rev-vdW-DF2 gives an ordered monolayer of the carboxylic acid C7H6O2 (R-COOH → RCOO* + H*, R = phenyl, H* on a surface anion) on clean rutile SnO2(110) (4.66 × 10¹⁴ molecules/cm², 2 per cell) (remark: sensitive to the slab's thickness) an average number of molecule–surface bonds of 1 per molecule and a mean bonding distance between oxygen in the molecule and tin in the surface of 2.10 angstrom. HSE06 ΔSCF on r²SCAN+rVV10 geometries gives an F atom (in F3Si; bonded to Si, and to Hf of the surface) of reacted SiF4 (split into F3Si (on Hf and O) and F (on Hf)) on fluorinated monoclinic HfO2(001), with 7.6 bridging F per nm² (coverage 0.95 per nm²) (remark: its lab check passed, but had no case like this; one of several forms of this termination; the surface is metastable, as it has a lower form; other products may be lower) a binding energy Eb of the fluorine 1s level with respect to the vacuum level of the surface without adsorbates (calibrated to one measured line) of 693.74 eV. r²SCAN+rVV10 gives the band of the symmetric Ru-C stretch of CH3 bonded to three Ru (one mode per cell) at the reacting site after the step NMe2* → NMe* + CH3* (earlier: NMe2 is adsorbed alone) on clean Ru(0001) (cell area 1.0 nm²) (remark: such values missed their lab check in r2SCAN+rVV10; the product may have lower forms) an ω_harm of 388 cm⁻¹ and a harmonic band position after H → D exchange of 362 cm⁻¹. HSE06 on r²SCAN geometries predicts that an O atom (bonded to 2 In and 1 Ga; 2.37 Å from the defect) at an O vacancy holding one H (charge -1; as H on metal; the missing O was bonded to 3 In and 1 Ga; nearest metals Ga at 1.7 Å, In at 2.0 Å, In at 2.4 Å, In at 2.7 Å and In at 2.9 Å) in amorphous indium-gallium oxide (1:1 In:Ga) (remark: such values missed their lab check; a learned potential made the glass; the structure isn't a minimum in HSE06; it may ionize in a larger cell; metals trap two of the electrons, and in HSE06 such forms are almost never as stable as charge +1) has an electric quadrupole coupling constant C_Q of the O-17 nucleus of 5.42 MHz. r²SCAN+rVV10//rev-vdW-DF2 predicts that the reaction chd* → cyclo[CH2CHCHCHCHCH]* + H* on Si/Ti-terminated Ti5Si3(0001) (chd: 1,3-cyclohexadiene) (remark: the same calculation in rev-vdW-DF2 missed its lab check; run without spin, with rev-vdW-DF2's change with spin added; the program warned about an electronic state) has an Ea from the adsorbed reactant of 0.79 eV and a transition-state energy referenced to the vapour-phase reactant of -1.89 eV. rev-vdW-DF2 predicts that the reaction Zr(CH3)2Cp2* → Zr(CH2)(CH3)Cp2* + H* on Al-terminated D023-ZrAl3(110) (remark: this method puts whole depositions too far uphill) has a reaction energy for separately adsorbed reactants and products of -0.74 eV. PBEsol (partly with r²SCAN force constants) + T-matrix and Boltzmann transport gives erbium at the zinc position in indium gallium zinc oxide (space group #160) (modeled as ordered, q = +1 defects at 1E20/cm³, no phonon scattering by electrons or holes) (remark: the same calculation in r2SCAN missed its lab check on dopants that give free carriers; the defect's scattering is probably a little low; the real, disordered material conducts heat much less well) a mean defect scattering rate of 0.5 THz phonons of 0.058 ns⁻¹, a mean defect scattering rate of 1 THz phonons of 1.4 ns⁻¹, a mean defect scattering rate of 1.5 THz phonons of 18 ns⁻¹ and a mean defect scattering rate of 2 THz phonons of 89 ns⁻¹. r²SCAN with HSE06 band edges gives Pt on Zn's site in zinc-blende ZnSe (space group F-43m) (with the pure elements as reservoirs) (remark: not checked against measurements) a defect formation energy with EF halfway between the VBM and CBM of 2.90 eV and a lowest-formation-energy charge state at midgap of 0.00 e. ωB97X-D3(BJ) gives the gas-phase reaction MoO2Br2 + Si(NH2)(OSiH3)3 → MoO(OSi(OSiH3)3)(NH2)Br2 (second reactant: a molecular model of an amino group on oxide; surface modeled: silicon oxynitride) (remark: the new group bends back onto the metal, which a surface may not allow) an entropy of reaction at 298 K and 1 bar of -222.9 J/(mol K) and a ΔZPE of reaction of 7.9 kJ mol⁻¹. DFT-r2SCAN predicts that substitutional In on the Ga site at the Ga core of the undissociated 60° dislocation in gallium(III) phosphide (space group #216) (Burgers vector 1/2⟨110⟩, line along ⟨110⟩, glide plane (111), core structure: glide set, with a 5/7 ring and a single period, one defect per 15.4 Å of line) has a distance between indium and its closest atom in the bulk, charge 0 of 2.50 angstrom, a Löwdin charge of In in the bulk, charge state 0 of 0.32 e and a bulk defect relaxation volume (q = 0) of 10.0 Å3. r²SCAN+rVV10 predicts that MgCp2 adsorbed on a free monolayer of h-BN (adsorbed as the whole molecule, 0.74 per square nanometre) (remark: not checked against measurements) has an Ead (negative values indicate attraction to the surface) of -0.44 eV. PBEsol ΔSCF on r²SCAN+rVV10 geometries predicts that an O atom (bonded to H and C, and to Zn of the surface; donating an H bond to O) of intact adsorbed EtOH on fluorinated wurtzite ZnO(10-10), with 11.9 F per nm² (coverage 0.75 per nm²) (remark: its lab check passed, but had no case like this; the surface is metastable, as it has a lower form) has a binding energy Eb of the oxygen 1s level with respect to the vacuum level of the surface without adsorbates (calibrated to one measured line) of 538.72 eV and an oxygen 1s core-electron binding energy shift (ΔCEBE) from the same level in the substrate of 1.53 eV. r²SCAN ΔSCF on r²SCAN+rVV10 geometries gives a surface Ta atom (bonded to 6 O, and to O of the adsorbate; 3.7 Å below the adsorbate-free surface's top heavy atom) beside the adsorbed product of the step O-Hf(C5H5)(NMe2)2* + H2O → O-Hf(C5H5)(NMe2)(OH)* + HNMe2 (earlier: HfCp(NMe2)3 binds at O-H and loses NMe2 as HNMe2) on amorphous Ta2O5 surface at a coverage of 4.7 OH per nm² (surface concentration Γ = 0.79 nm⁻²) (remark: its lab check passed, but had no case like this; one small patch, and a learned potential made the glass; the surface is metastable, as it has a lower form; the product may have lower forms; less sure for a transition metal in a compound) a tantalum 4f7/2 core-electron binding energy shift (ΔCEBE) from the same level in the substrate of -0.08 eV, an initial-state component of the Ta 4f7/2 binding energy shift with respect to the substrate line of -0.03 eV and a screening component of the substrate-referenced tantalum 4f7/2 binding-energy shift of -0.05 eV. transition-state theory on RPBE gives a single Ta adatom on 1.5% biaxially tensile-strained Cu(111) (remark: not checked against measurements; the prefactor is assumed, and may be tenfold off; only a scale, as the barrier is under 3 kT) an adatom hop rate per path along the easy diffusion direction at 25 °C of 1.1e+12 s⁻¹, an adatom hop rate per path along the easy diffusion direction at 100 °C of 2e+12 s⁻¹, an adatom hop rate per path along the easy diffusion direction at 250 °C of 4.1e+12 s⁻¹ and an adatom hop rate per path along the easy diffusion direction at 400 °C of 6.6e+12 s⁻¹. rev-vdW-DF2 predicts that atomic boron occupying a subsurface interstice of aluminum/ruthenium-terminated RuAl(110) (1.3 × 10¹⁴ B atoms/cm², most stable position down to a depth of 2.15 Å) has a Δr_max (host atoms) of 1.02 angstrom and a host-lattice distortion energy E_dist of 1.43 eV. ωB97X-D3(BJ) predicts that the transition state of the gas-phase protolysis WOCl4 + CH3CH(CH3)OH → WO(CH3CH(CH3)O)Cl3 + HCl (singlet path) has a breaking W–Cl bond length of 2.76 angstrom, an order of the breaking tungsten-chlorine bond from Mayer analysis of 0.43, a breaking H–O bond length of 1.27 angstrom, an order of the breaking hydrogen-oxygen bond from Mayer analysis of 0.33, a length of the forming W–O bond of 1.98 angstrom and a Mayer bond order of the forming W-O bond of 0.78. a mean-field microkinetic model on optB88-vdW//rev-vdW-DF2 (worse than guessing on published processes) predicts that thermal ALD of Co on Co(0001) from Co(tmeda)Cl2, then Zn(C2H5)2 (doses: 10 Pa for 2 s then 100 Pa for 10 s, with 5 s purges, tmeda: tetramethylethylenediamine) (remark: this model missed its lab check; the model has no sink for the precursor's carbon, so any that stays limits growth; saturation is unsure, as dense layers rebuild the surface; no growth of Co, with solid C favoured; that may be false, as this functional puts deposition too far uphill) has a net Co atom uptake per ALD cycle at 200 °C of 0.093 atoms/nm² and a net Co atom uptake per ALD cycle at 400 °C of 0.12 atoms/nm². r²SCAN on r²SCAN+rVV10 geometries gives a C atom (in C2H3O2, which has no bond to the surface; bonded to 3 H and C) of reacted acetic acid (split into C2H3O2 (with no bond to the surface) and H (on N)) on AlN(10-10) with coadsorbed NH2 and H, one on each first-layer Al and N atom, respectively (surface concentration Γ = 1.08 nm⁻²) (remark: other products may be lower) a C Bader charge (ground state) of -0.01 e, a C Bader charge (core-hole state, incl. hole charge) of -1.10 e and a Bader electron gain ΔN of the adsorbate in response to core ionization (overestimates the transferred charge) of 0.10. binary-encounter-Bethe (BEB) theory on G0W0 levels//ωB97X-D3(BJ) predicts that gaseous InMe2(NMe2) (name: (dimethylamido)dimethylindium) (remark: not checked against measurements) has an electron-impact ionization rate constant (Maxwellian EEDF, Te = 2 eV) of 8.1e-16 m³/s, an electron-impact ionization rate constant (Maxwellian EEDF, Te = 3 eV) of 5.3e-15 m³/s, an electron-impact ionization rate constant (Maxwellian EEDF, Te = 5 eV) of 3e-14 m³/s and an electron-impact ionization rate constant (Maxwellian EEDF, Te = 10 eV) of 1.5e-13 m³/s. r²SCAN+rVV10 gives a surface Ti atom (bonded to 5 O, and to Cl of the adsorbate; 0.8 Å below the adsorbate-free surface's top heavy atom; one of 2 alike) beside intact adsorbed MoOCl4 on bare (101) surface of anatase TiO2 (surface concentration Γ = 0.86 nm⁻²) (remark: partly dissociated, with a bond stretched by over 18%; at best metastable, as a reacted form is lower) a shortest Ti–O bond of 1.83 angstrom, a max. Ti-O bond distance of 2.06 angstrom and a length of the Ti-Cl bond to the adsorbed species of 2.65 angstrom. PBE0-D3(BJ)/SMD//B3LYP-D4 with no outer waters gives [Hf(C2H5NO2)(OH)2(H2O)3]²⁺(aq) + C2H5NO2(aq) ⇌ [Hf(C2H4NO2)(C2H5NO2)(OH)(H2O)3]²⁺(aq) + H2O (ligand, in any protonation state: glycinate) (remark: not checked against measurements, and ωB97M-V/SMD's mean absolute error on binding constants is 9.3 log units) a log10(Keq) at T = 25 °C of 4.6. rev-vdW-DF2 predicts that the SiH2I2* → SiH2I* + I* step on Si-terminated CoSi2(111) at a PF3 precoverage of 1.8 nm⁻² (surface cell area 1.12 nm²) has a r(Si···I) of the scissile bond in the transition structure of 2.67 angstrom, an absolute value of the transition-state imaginary frequency, frozen slab of 97 cm⁻¹, a transition-state net Bader charge of the adsorbate of -0.04 e and a ZPVE correction to the forward barrier height of -0.04 eV. DFT-PBEsol gives Sn migration by the vacancy mechanism in Nb (space group Im-3m) (path: the lowest for long-range travel, on Nb's site, paired with a vacancy of Nb) (remark: a rival form or path lies close; an unconfirmed saddle; this method missed its lab check) an activation volume for migration (positive when the barrier increases with pressure) of 0.5 Å3. RPBE ΔSCF on r²SCAN+rVV10 geometries predicts that a surface Ta atom (bonded to 5 N, and to F of the adsorbate; 0.5 Å below the adsorbate-free surface's top heavy atom; one of 4 alike) beside reacted SF4 (split into S (on Ta) and 4 × F (on Ta)) on TaN(100) (cubic, clean, distorted) (surface concentration Γ = 0.65 nm⁻²) (remark: its lab check passed, but had no case like this; the thin slab distorts; the surface is metastable, as it has a lower form; the slab is probably too thin, so it may be 0.4 eV off; its calibration, in a metal, may not carry over; other products may be lower) has an EB(Ta 4f7/2) (EF = 0, calibrated to one experimental line) of 24.24 eV. DFT-HSE06 predicts that the nitrogen–nitrogen complex (N_O–N_O) in hexagonal lanthanum(III) oxide (space group #164) (charge -1, spin 1/2, on the O site with 6 La at a mean 2.73 Å and the O site with 4 La at a mean 2.39 Å, about Cs symmetry, nucleus: N with 6 La at 2.73 to 2.79 Å, 1 O at 3.07 Å and 1 N at 3.12 Å, part of the defect and with the most spin) (remark: this charge is never the stable one) has an isotropic ¹⁴N hfcc of 13.6 MHz, a ¹⁴N anisotropic hyperfine constant b (A∥ = a + 2b) of 34.8 MHz, a ¹⁴N nuclear quadrupole coupling constant of 6.02 MHz, an EFG asymmetry parameter η of 0.05, a spin density integrated over the atom's Voronoi cell of 0.862 electrons and an integrated s spin density inside the atomic PAW sphere of 0.016 electrons. DFT-r2SCAN predicts that the chlorine–chlorine complex (Cl_O–Cl_O) in cuprite (dicopper oxide) (charge state -2) has a Bader charge of one Cu atom 1.2 Å from the defect center of 0.30 e, a Bader charge of one Cu atom 1.7 Å from the defect center of 0.37 e, a Bader charge of one Cu atom 1.8 Å from the defect center of 0.32 e, a Cu QTAIM charge (single atom, 3.0 Å from the defect centre, lower-valued of 2 site types there) of 0.22 e, a Bader charge on a single Cu atom at 3.0 Å from the defect centre, the higher of 2 distinct values there of 0.55 e and a Bader charge of one O atom 3.1 Å from the defect center of -1.11 e. DFT-PBEsol predicts that the band of the rock of CH3 bonded to N (the highest in wavenumber of 3 such; 3 modes per cell) at the reacting site after the step O-H* + Hf(NMe2)4 → O-Hf(NMe2)3* + HNMe2 on MgO(111) with a bridging OH density of 13.1 nm⁻² (cell area 0.9 nm²) (remark: not checked against measurements; the product may have lower forms) has an IR intensity per cell with the field normal to the surface of 12 km/mol. optB88-vdW//rev-vdW-DF2 gives the reaction Hf(N(CH3)2)2(NH3)(Cp)* → Hf(N(CH3)2)2(Cp)* + NH3* on Hf/N-terminated HfN(100) (remark: the same calculation in rev-vdW-DF2 missed its lab check) an Ea from the adsorbed reactant of 0.25 eV. r²SCAN ΔSCF on r²SCAN+rVV10 geometries gives a C atom (bonded to 3 H and Al, and to Ga of the surface) of intact adsorbed AlMe3 on bare GaAs(110) (coverage 0.74 per nm²) (remark: its lab check passed, but had no case like this) a binding energy Eb of the carbon 1s level with respect to the vacuum level of the surface without adsorbates (calibrated to one measured line) of 288.95 eV. ωB97M-V/SMD//B3LYP-D4 gives the first intermediate formed when HF2⁻ cleaves the Si-N bond of Si(NHSiH3)(OH)2-NHSiH3 (a silicon nitride model cluster) in water (3 further explicit waters, etchant at 1 mol/L, associative path; at this point: adduct) a Wiberg bond order between the central Si and the leaving N of 0.75, an IAO net charge q(Si) of the central atom of 1.81 e, an IAO charge q(N) of the leaving atom of -1.18 e and a Wiberg bond index of the newly formed Si–F bond of 0.41. DFT-r2SCAN predicts that cobalt aluminide (space group #221) (compressive loading in the [110] direction, uniaxial stress state) (remark: run without spin, though a magnetic state lies lower at the highest stress) has a dilatation ΔV/V0 at an applied compressive strain of 12% of -3.1 %, a dilatation ΔV/V0 at an applied compressive strain of 13% of -2.8 % and a dilatation ΔV/V0 at an applied compressive strain of 14% of -2.3 %. B3LYP-D4/C-PCM gives the first intermediate of Br2-mediated aqueous oxidation of the Cd-S bond in Cd(OH)(H2O)2-SH, a cluster representing CdS (3 further explicit waters, etchant at 1 mol/L, multistep oxidation; at this point: with the bond whole and no new group other than water on the metal) a d(Cd–S) for the bond to the leaving group of 2.767 angstrom.